First-principles data

With a mean-field microkinetic model on optB88-vdW//rev-vdW-DF2 (worse than guessing on published processes), we obtain for thermal atomic layer deposition of NiSi2 from NiCl2, followed by Si2Cl6 and then H2, on the Si-terminated NiSi2(111) surface (doses: 10 Pa for 2 s then 100 Pa for 10 s then 100 Pa for 10 s, with 5 s purges) (remark: this model missed its lab check; growth from the precursor alone may be false; some by-products' volatility is assumed; saturation is unsure, as dense layers rebuild the surface; unlimited, CVD-like growth from an endless supply of gas, off the film's composition) a net Ni GPC at 400 °C of 5.9 atoms/nm² and a net Si GPC at 400 °C of 0.38 atoms/nm².
With a mean-field microkinetic model on rev-vdW-DF2 (worse than guessing on published processes), we obtain for thermal ALD of Ni2Si on Ni-terminated δ-Ni2Si(100) (axes b < a < c) from Ni(CH2CHCH2)Cp, then SiH4, then H2 (doses: 10 Pa for 2 s then 100 Pa for 10 s then 100 Pa for 10 s, with 5 s purges) (remark: this model missed its lab check; growth from the precursor alone may be false; the precursor already loosens a ligand as it lands; the model has no sink for the precursor's carbon, so any that stays limits growth; saturation is unsure, as dense layers rebuild the surface; self-limited growth, off the film's composition, with solid SiC favoured) a net Ni GPC at 100 °C of 4.5 atoms/nm², a net Si GPC at 100 °C of 9.1 atoms/nm², a net Ni GPC at 200 °C of 2.7 atoms/nm², a net Si GPC at 200 °C of 5.4 atoms/nm², a net Ni GPC at 300 °C of 2.5 atoms/nm² and a net Si GPC at 300 °C of 5.1 atoms/nm².
Calculations on thermal ALD of NiSi on Ni/Si-terminated NiSi(111) from NiCp(NO), then SiHCl3, then H2 (doses: 10 Pa for 2 s then 100 Pa for 10 s then 100 Pa for 10 s, with 5 s purges) with a mean-field microkinetic model on r2SCAN+rVV10//rev-vdW-DF2 (worse than guessing on published processes) (remark: this model missed its lab check; the model has no sink for the precursor's carbon, so any that stays limits growth; saturation is unsure, as dense layers rebuild the surface; no growth of NiSi, with solid C favoured; that may be false, as this functional puts deposition too far uphill; not yet steady) yield a net Ni GPC at 200 °C of 0.022 atoms/nm² and a net Si GPC at 200 °C of 0.0082 atoms/nm².